r2SCAN run on AlGa3N3As (Pm, monoclinic), neutral V_N center (site 4 of 6), supercell of 32 atoms finished: electronic DOS in a window of about ±0.4 eV centered on the Fermi energy = 0.093 states/eV per atom